First-principles data

1. SnS-type SnGeSSe monolayer with Ge and S on top and Sn and Se on the bottom, fixed-lattice homogeneous switching: DFT (PBEsol) (remark: not checked against measurements) switching barrier E_b 145.08 meV per 4-atom cell
2. monolayer GeTe in the SnS structure, fixed-lattice homogeneous switching: DFT (PBEsol) (remark: not checked against measurements) switching barrier E_b 6.54 meV per 4-atom cell